Simulation summary

With r2SCAN, we obtain for ZrNb in P4/nmm a formation energy per atom of 0.06 eV atom⁻¹.
Calculations on MgZnGa in C2/m with r2SCAN yield a formation energy per atom of -0.12 eV atom⁻¹.